crystal; system; theory; computed smallest valence-to-conduction band gap at the same k-point [eV]
InS; 2D form; HSE06; 2.833
Sb₂SeTe₂; 2D form, double layer, interlayer rotation 180°, Se at the Te top site; LDA; 0.424
MoTe₂; 2D form; HSE06@PBE; 1.640